AlMe3 adsorbed on Co(0001), with a full layer of H in fcc hollows (coverage 1.19 per nm², intact) was studied in r2SCAN+rVV10, where its net Bader charge on the adsorbate equals -0.01 e, its work function change on adsorption equals 0.22 eV and its magnitude of the adsorbate's Hirshfeld spin moment equals 0.00 μB.

adsorbed H2O2 on Si(111):CH3 with every surface Si site bearing one CH3 (coverage 0.87 per nm², intact) was studied in r2SCAN+rVV10 (remark: at best metastable, as a reacted form is lower in r2SCAN+rVV10), where its net Bader charge on the adsorbate equals -0.02 e and its vacuum level shift on adsorption equals 0.12 eV.

CHCHCHCH adspecies on the Si termination of tetragonal MoSi2(112) was studied in rev-vdW-DF2, where its net Bader charge on the adsorbate equals -1.55 e, its work function change on adsorption (one adsorbate per 1.24 nm²) equals -0.38 eV and its highest harmonic wavenumber of the adsorbate equals 3050 cm-1.

Within rev-vdW-DF2, CH2C adsorbed on the Mo(321) surface is found to have a net Bader charge on the adsorbate of -1.23 e, a work function change on adsorption (one adsorbate per 1.11 nm²) of -0.07 eV and a highest harmonic wavenumber of the adsorbate of 2746 cm-1.

Within r2SCAN+rVV10, (2,4-dimethylpentadienyl)(ethylcyclopentadienyl)ruthenium adsorbed on amorphous SiO2 with 4.1 F per nm² (coverage 0.69 per nm², intact) (remark: one small patch, and a learned potential made the glass; the surface is metastable, as it has a lower form) is found to have a net Bader charge on the adsorbate of 0.04 e and a vacuum level shift on adsorption of -0.19 eV.

CH3NCH adsorbed on Si-terminated MnP-type RhSi(011) (axes b < a < c) was studied in rev-vdW-DF2, where its net Bader charge on the adsorbate equals -0.50 e, its work function change on adsorption (one adsorbate per 1.58 nm²) equals -0.58 eV and its highest harmonic wavenumber of the adsorbate equals 3024 cm-1.

Within rev-vdW-DF2, Mo(HBr)(NH)Br2* on the Mo/N-terminated β-Mo2N(001) surface (remark: some starts fell apart, so it may be short-lived) is found to have a net Bader charge on the adsorbate of -0.86 e, a work function change on adsorption (one adsorbate per 1.08 nm²) of -0.39 eV and a highest harmonic wavenumber of the adsorbate of 3358 cm-1.

C2 on F/Ru(0001) at an F precoverage of 11.8 atoms/nm² (1.02 nm² cell) was studied in rev-vdW-DF2 (remark: the layer rearranges into a higher form than its reference, and a lower one may exist), where its net Bader charge on the adsorbate equals -0.71 e, its work function change on adsorption equals 0.01 eV and its highest harmonic wavenumber of the adsorbate equals 1394 cm-1.